Computed values

PBEsol gives the (110) surface of W [Im-3m] (15.6 Å film) a work function Φ of 4.88 eV. As measured, the (110) surface of W (Im-3m) has a work function of 5.3 eV (single crystal, (110) face, Richardson work function, from slope of Richardson plot, thermionic emission).
RPBE gives As3 Li4 P1 Zn4 [P-43m, #215] an average volume per atom of 17.9 Å3/atom.